Simulation summary

formula  space group  theory  remark  result
ordered PdSn0.5Si0.5  P21/m  r2SCAN  metallic, and in good metals electrons carry most of the heat  B/G ratio 2.91; compressional wave velocity 4.53 km/s; shear sound velocity 2.20 km/s; Debye sound velocity vD 2.47 km/s; T_Debye 284 K; glass limit of κ_lat 0.74 W m-1 K-1
Bi4Mg3Sr2  Cmce  HSE06  -  bandgap calculated with spin–orbit coupling (SOC) 0.00 eV
Sc4PdCu2Zn  R-3m  r2SCAN  -  Bader volume averaged over Sc sites 11.6 Å³; Bader volume averaged over Pd sites 27.1 Å³; Bader volume averaged over Cu sites 22.1 Å³; Bader volume averaged over Zn sites 23.0 Å³
V2NiS4  C2/m  r2SCAN  -  B/G ratio 1.48; compressional wave velocity 6.02 km/s; shear sound velocity 3.59 km/s; Debye sound velocity vD 3.97 km/s; T_Debye 469 K; glass limit of κ_lat 1.2 W m-1 K-1
ordered Na0.75Li0.25NO3  R32  r2SCAN  -  mh* (ab plane) 8.5 mₑ
PdMnRb2Br6  Fm-3m  r²SCAN+U+rVV10 shifted to the HSE06 gap  -  long-wavelength refractive index 2.28; ε∞ 5.22; refractive index at 589 nm 3.79; direct absorption edge (α = 1 μm⁻¹) 1.90 eV; calculated excess of the optical onset over the energy gap 0.88 eV; direct absorption edge (α = 10 μm⁻¹) 2.07 eV
AlW2V  Ama2  r2SCAN  -  real part of the relative permittivity at 633 nm 5.1; imaginary permittivity ε″ at 633 nm 29
In2Pt2IrSc5  P4/mbm  r2SCAN  -  σ_abs/V for a small spherical nanoparticle in water at λ = 400–700 nm 16 μm²/μm³; σ_abs/V for a small spherical nanoparticle in water at λ = 700–1350 nm 4.9 μm²/μm³